Simulation summary

* bare monoclinic HfO2(-111), ligand transfer O* + GeF4 → O-GeF3* + F*, which hands F to a top Hf atom (originally bonded to 6 O), 1.31 nm² cell: RPBE//r2SCAN+rVV10 (remark: not checked against measurements; the ligand ends on another atom) best-site reaction energy, ΔE_r, with the separated reactants as the zero of energy -1.17 eV
* the reaction N2H4* → NH2NH* + H* on Ir(111) precovered with 1.9 (EtCp) per nm², 1.61 nm² cell: r2SCAN+rVV10//rev-vdW-DF2 (remark: not checked against measurements) surface reaction energy ΔE, each adsorbate in its own cell -0.16 eV
* CCO* → C2* + O* on Al/Cu-terminated η2-CuAl(001) (axes b < c < a): RPBE//rev-vdW-DF2 (remark: not checked against measurements) surface reaction energy ΔE, each adsorbate in its own cell -0.19 eV
* hydroxylated bixbyite Y2O3(111), with 3.1 bridging OH per nm², etch step *Y + *OH + HF(g) + HF(g) → *Y-F + HF(g) + H2O(g) (HF turning OH into H2O, with a second HF as the proton's relay), simulation cell with a 1.94 nm² cross-section parallel to the surface: rev-vdW-DF2//r2SCAN+rVV10 (remark: not checked against measurements; the product is barely a minimum) energy of the adsorbed products relative to the separated reactants, before desorption -2.27 eV, E_des,total (both gaseous products) 1.66 eV
* Ge(100)-(2×1):H with one H per dimer atom, etch step (*Ge)2GeI2 → the surface without it + GeI2(g) (GeI2 leaving; once the site has reacted with 1 HI), computational cell spanning 1.28 nm² in the surface plane: RPBE//r2SCAN+rVV10 (remark: not checked against measurements) ΔE_rxn to the adsorbed (pre-desorption) products 0.69 eV
* hydroxylated m-ZrO2(-111) with 4.5 bridging OH per nm², reaction O-Zr(NMe2)3* → O-ZrH(NMe2)2* + MeN=CH2 (β-hydride elimination; following O-H* + Zr(NMe2)4 → O-Zr(NMe2)3* + HNMe2; the grafted Zr is bonded to two O of the surface), calculated in a cell of 1.33 square nanometers: r2SCAN+rVV10 (remark: not checked against measurements) energy of the separated products relative to the initial state 2.54 eV, E_rxn to the separated products, at the best site found 2.29 eV, ΔE_rxn to the adsorbed products, prior to product desorption 1.70 eV, desorption energy of the gas-phase product 0.84 eV
* reaction Al(CH2CHCH2)(N(CH3)2)* → Al(N(CH3)2)* + CH2CHCH2* on Al-terminated Ni2Al3(10-11): RPBE//rev-vdW-DF2 (remark: this method puts whole depositions too far uphill) surface reaction energy ΔE, each adsorbate in its own cell 0.10 eV
* amorphous Si2N2O surface bearing 1.7 NH2 groups, 3.4 OH groups and 3.4 NH groups per square nanometer, etch step (*O)SiF3 + HCl(g) → *OH + SiClF3(g) (HCl breaking the last Si-O back bond; once the site has reacted with 2 HF; the site also has a dative bond to *NH2), Si site (starting bonds F 1.64, F 1.64, F 1.67, N 1.75, O 1.77 Å) whose 1.77 Å bond is broken, cell area 1.18 nm²: rev-vdW-DF2//r2SCAN+rVV10 (remark: not checked against measurements; one patch of a glass that a learned potential made; one site of one small amorphous model; the reference surface relaxed to a lower form; the surface is metastable, as it has a lower form) reaction energy from separated reactants to separated products at the most favorable site found 0.09 eV
* β-phase Si3N4 (0001) surface functionalized with NH2 at 6.0 groups/nm² and NH at 6.0 groups/nm², etch step (*N)2HfF2 + HF(g) → (*N)HfF3 + *NH (HF breaking the Hf-N back bond; once the site has reacted with 1 HF; Hf in place of the reacting Si atom; the site also has a dative bond to *NH; the site also has a dative bond to *NH2), computational cell spanning 1.50 nm² in the surface plane: rev-vdW-DF2//r2SCAN+rVV10 (remark: not checked against measurements; other bonds change too) E(product) − E(separated reactants) at the best site found -1.38 eV
* the reaction SiCl4* → SiCl3* + Cl* on Si-terminated Mo3Si(110) precovered with 4.4 Cl per nm², 1.35 nm² cell: r2SCAN+rVV10//rev-vdW-DF2 (remark: not checked against measurements) surface reaction energy ΔE, each adsorbate in its own cell -1.24 eV
* the reaction OH* → H* + O* on Si/Ti-terminated C54-TiSi2(131) (axes a < b < c): rev-vdW-DF2 (remark: not checked against measurements) surface reaction energy ΔE, each adsorbate in its own cell -0.62 eV
* reaction Mo(cyclo[C(CH2)CHCHCHCHCH])(PhMe)* → Mo(PhMe)* + cyclo[C(CH2)CHCHCHCHCH]* on Mo(110) precovered with 9.1 O per nm², 1.75 nm² of surface per periodic cell: r2SCAN+rVV10//rev-vdW-DF2 (remark: this method puts whole depositions too far uphill) surface reaction energy ΔE, each adsorbate in its own cell -0.81 eV
* the reaction HCOOH* → CHOH* + O* on Rh(111) precovered with 2.5 Me-amd per nm², 1.57 nm² cell, Me-amd: N,N'-dimethylacetamidinate: RPBE//rev-vdW-DF2 (remark: not checked against measurements) surface reaction energy ΔE, each adsorbate in its own cell 0.67 eV
* amorphous phase of In2O3, reaction In-O + H2 → In-H + H-O of one molecule with one In-O bond, single representative site, r(In–O) = 2.11 Å, 5 O on the attacked In, 4 In on the leaving O, angles to the bond 99°/117°/126°: PBE0-D3(BJ) on r2SCAN+rVV10 geometries (remark: the same calculation in r2SCAN+rVV10 missed its lab check on reaction energies; a learned potential made the glass; other bonds change too; the search is unsure in glasses with a metal; reducing the cations instead may be far more favourable) ΔE_rxn (vs. free molecule + empty glass, negative = favourable) 1.36 eV
* reaction AlH2(N(CH3)3)* → AlH(N(CH3)3)* + H* on Al-terminated D023-ZrAl3(110): r2SCAN+rVV10//rev-vdW-DF2 (remark: this method puts whole depositions too far uphill) surface reaction energy ΔE, each adsorbate in its own cell 0.20 eV
* reaction SiF* → F* + Si* on Si-terminated NbSi2(10-12) precovered with 13.7 Si per nm², 1.53 nm² of surface per periodic cell: r2SCAN+rVV10//rev-vdW-DF2 (remark: not checked against measurements; the surface itself rearranges; the layer has a lower arrangement that the search missed) surface reaction energy ΔE, each adsorbate in its own cell -0.36 eV
* SiF2I2(ads) → SiF2I(ads) + I(ads) on NiSi(010) (Ni/Si termination, b < a < c): rev-vdW-DF2 (remark: not checked against measurements) surface reaction energy ΔE, each adsorbate in its own cell -1.45 eV
* conversion of adsorbed MoCl5 and adsorbed SiI3 into adsorbed MoCl4 and adsorbed SiClI3 on Si-terminated Mo5Si3(110): rev-vdW-DF2 (remark: this method puts whole depositions too far uphill; a bond is so stretched that an adsorbate may be little more than its pieces) surface reaction energy ΔE, each adsorbate in its own cell -0.81 eV
* otherwise bare GaSb(110), reaction SiH3* → SiH2* + H* (decomposition of an adsorbed fragment; the group's H moves to a surface Ga atom that is two bonds from its site, and its Si atom bonds to a surface Sb atom that is bonded to its site) at two bonded surface atoms (Ga-SiH3 and Sb-H), cell cross-section 1.58 nm² parallel to the surface: HSE06-D3(BJ)//r2SCAN+rVV10 (remark: not checked against measurements) energy change of the reaction 0.74 eV, reaction energy to the product, at the best site found 0.67 eV
* CH3CH2I* dissociation to CH3CHI* + H* on O/Ru(0001) with 9.8 O atoms/nm², 1.02 nm² of surface per periodic cell: optB88-vdW//rev-vdW-DF2 (remark: not checked against measurements) surface reaction energy ΔE, each adsorbate in its own cell 0.72 eV
* bare GaAs(110), etch step (*As)2(*AsCl)GaCl → the surface without it + GaCl(g) (GaCl leaving; once the site has reacted with 1 Cl2), 1.35 nm² cell: HSE06-D3(BJ)//r2SCAN+rVV10 (remark: not checked against measurements; it's only for a move to another site) ΔE_rxn to the adsorbed (pre-desorption) products 1.68 eV
* NiAl(110) with 1.1 bromine atoms per square nanometre on the terrace, etch step *Ni + *Br → NiBr(g) (the Ni is an adatom, and takes Br from the terrace), simulation cell with a 0.92 nm² cross-section parallel to the surface: rev-vdW-DF2//r2SCAN+rVV10 (remark: not checked against measurements; another form of the site takes a further ligand with no barrier; its electronic state is in doubt; the open-shell product is less sure) energy of reaction with the products at infinite separation 3.26 eV
* reaction Ni(CH3N(CH2)CH2CH(CH3)O)(dmap)* → Ni(dmap)* + CH3N(CH2)CH2CH(CH3)O* on Ni(111), dmap: 1-dimethylamino-2-propoxide: RPBE//rev-vdW-DF2 (remark: this method puts whole depositions too far uphill) surface reaction energy ΔE, each adsorbate in its own cell -0.49 eV
* the reaction SiH3OCH3* → CH3O* + SiH3* on Si-terminated ZrSi2(021) (axes c < a < b): optB88-vdW//rev-vdW-DF2 (remark: not checked against measurements) surface reaction energy ΔE, each adsorbate in its own cell -1.31 eV
* amorphous La2Si2O7, reaction La-O + HBr → La-Br + H-O of one molecule with one La-O bond, at one 2.4 Å bond picked for a low transition state, with the attacked La bonded to 9 O, and the leaving O to 1 Si and 2 La at angles of 103° and 134° to the bond: r2SCAN on r2SCAN+rVV10 geometries (remark: the same calculation in r2SCAN+rVV10 missed its lab check on reaction energies; a learned potential made the glass; other bonds change too; the search is unsure in glasses with a metal; the molecule falls apart with no barrier; the attacked bond doesn't fully break) ΔE_rxn (vs. free molecule + empty glass, negative = favourable) -1.17 eV
* NiCl2* → NiCl* + Cl* on H-precovered, Si-terminated NiSi2(111) (7.8 H/nm²), 1.15 nm² of surface per periodic cell: RPBE//rev-vdW-DF2 (remark: this method puts whole depositions too far uphill; the layer rearranges into a higher form than its reference, and a lower one may exist; it may split as it lands; an adsorbed state may be short-lived) surface reaction energy ΔE, each adsorbate in its own cell -0.30 eV
* amorphous phase of Ta3N5, reaction Ta-N + NH3 → Ta-NH2 + H-N of one molecule with one Ta-N bond, min. found across such bonds: r2SCAN on r2SCAN+rVV10 geometries (remark: the same calculation in r2SCAN+rVV10 missed its lab check on reaction energies; a learned potential made the glass; the search is unsure in glasses with a metal; the attacked bond doesn't fully break) ΔE_rxn (vs. free molecule + empty glass, negative = favourable) -0.29 eV
* amorphous phase of Zn2SiO4, reaction Zn-O + HF → Zn-F + H-O of one molecule with one Zn-O bond, single 2.01 Å bond chosen for low E_TS, 4 O around the attacked Zn, 1 Si and 3 Zn around the leaving O, whose other bonds make 106°, 112° and 113° with this one: r2SCAN+rVV10 (remark: this method missed its lab check on reaction energies; a learned potential made the glass; other bonds change too; the search is unsure in glasses with a metal; the molecule falls apart with no barrier; includes a lasting rearrangement of the glass) ΔE_rxn (vs. free molecule + empty glass, negative = favourable) -1.14 eV
* cleavage of Si3H8* into SiH3SiHSiH3* + H* on a δ-Ni2Si(100) slab (cell axes b < a < c) terminated by Ni and pre-covered by 5.7 Cl per nm², 1.05 nm² of surface per periodic cell: RPBE//rev-vdW-DF2 (remark: not checked against measurements; an adsorbed state may be short-lived; it may split as it lands) surface reaction energy ΔE, each adsorbate in its own cell 0.03 eV
* α-cristobalite SiO2(101) with 2.4 OSiMe3 and 2.4 OH per nm², etch step (*O)Si(CH3)3 + HF(g) + NH3(g) → *OH + NH3(g) + SiF(CH3)3(g) (HF breaking the last Si-O back bond, with NH3 as the proton's relay), 1.63 nm² cell: ωB97M-V//r2SCAN+rVV10 with a CCSD(T) cluster correction (remark: not checked against measurements) reaction energy ΔE = E(separated products) − E(separated reactants) -0.26 eV, energy of the adsorbed products relative to the separated reactants, before desorption -1.28 eV, E_des,total (both gaseous products) 1.03 eV
* otherwise H-covered AlN(0001), reaction AlCH3(g) + NH2* → NH(AlH(CH3))* (insertion in a surface bond) at a surface Al atom, H on three top atoms in four, a neighbouring Al bears H, 1.00 nm² cell: r2SCAN+rVV10 (remark: not checked against measurements; the surface rearranged as it relaxed) reaction energy with the separated reactants as the zero of energy, to the product -3.69 eV
* Si(111) with one H on each top Si atom, etch step (*Si)SiI3 + I(g) → *Si• + SiI4(g) (I• breaking the last Si-Si back bond; once the site has reacted with 2 HI), simulation cell with a 1.15 nm² cross-section parallel to the surface: HSE06-D3(BJ)//r2SCAN+rVV10 (remark: not checked against measurements; other bonds change too; without the halogen atom's spin-orbit coupling) reaction energy ΔE = E(separated products) − E(separated reactants) -1.15 eV